Calculated properties

According to LDA, the (110) surface of NaCdAs (F-43m) (4.6 Å film) has an EA of 2.75 eV.

According to r²SCAN+SOC, a neutral P vacancy in CaPtP (P-3m1) (54-atom cell) has a DOS within ~0.4 eV of E_F of 0.459 states/eV per atom.